Simulation summary

| compound | method | remark | thermochemical reaction threshold ΔE(0 K) [eV] |
|---|---|---|---|
| the gas-phase ion-pair formation e⁻ + WI6 → WI5⁺ + I⁻ + e⁻ | r2SCAN-D4//ωB97X-D3(BJ) | not checked against measurements; a ground state's spin is unsure; the neutral has a lower form | 5.58 |
| gas-phase dipolar dissociation e⁻ + W(NO) → W⁺ + NO⁻ + e⁻ | r2SCAN-D4//ωB97X-D3(BJ) | not checked against measurements; a ground state's spin is unsure | 10.98 |
| Cl⁻ + Ta(SiCl3)Cl3⁺ (rearranged) ion-pair channel of gas-phase Ta(SiCl3)Cl4 under electron impact | ωB97M-V//ωB97X-D3(BJ) | not checked against measurements | 7.44 |
| the gas-phase dissociative electron attachment e⁻ + SiMe2Ph → SiMe2 + Ph⁻ | ωB97M-V//ωB97X-D3(BJ) | not checked against measurements | 1.95 |
| the gas-phase dissociative ionization e⁻ + Mg(NEtMe)(OH) → Mg(NEtMe)⁺ (rearranged) + OH + 2 e⁻ | r2SCAN-D4//ωB97X-D3(BJ) | not checked against measurements | 11.18 |
| gas-phase ion-pair dissociation e⁻ + SiFCl2I → SiFClI⁺ + Cl⁻ + e⁻ | ωB97M-V//ωB97X-D3(BJ) | not checked against measurements | 8.89 |
| the gas-phase dissociative ionization e⁻ + GeMe3(OPh) → GeMe3 + OPh⁺ + 2 e⁻ | B2GP-PLYP-D3(BJ)//ωB97X-D3(BJ) | not checked against measurements | 12.00 |
| the gas-phase ion-pair formation e⁻ + RuOF3 → RuOF2⁺ + F⁻ + e⁻ | CCSD(T)//ωB97X-D3(BJ) | not checked against measurements; some of this molecule's thresholds have a large triples correction; a ground state's spin is unsure | 10.33 |